According to HSE06, Nb3MoAl4 in P-1, No. 2 has a density of electronic states g(E) within roughly 0.4 eV on either side of the Fermi level of 0.527 states/eV per atom.